Computed values

r²SCAN ΔSCF gives a nearest-neighbor Zr_Hf–In_Hf pair in m-hafnium oxide (charge -1, atom: Zr with 7 O at 2.01 to 2.28 Å, part of the defect) (remark: such values missed their lab check, which had only other elements) a core-level Zr 3d binding-energy shift (relative to Zr on Hf's site at charge 0) of -0.27 eV, an initial-state part of the Zr 3d shift (relative to Zr on Hf's site at charge 0) of -0.27 eV and a final-state (screening) part of the Zr 3d shift (relative to Zr on Hf's site at charge 0) of 0.00 eV.